Calculated properties

1. cubic diamond (C), pair made of a substitutional beryllium atom and a substitutional tin atom, charge -1, spin 1/2, about C3v symmetry, nucleus: C with 4 C at 1.52 to 1.54 Å, 3.51 Å from the atom with the most spin, mean of 3 alike: PBEsol on HSE06 geometries isotropic ¹³C hyperfine coupling a 37.7 MHz, axial ¹³C hyperfine coupling b (A∥ = a + 2b) 2.35 MHz, net spin on the atom (in its Voronoi cell) 0.024 electrons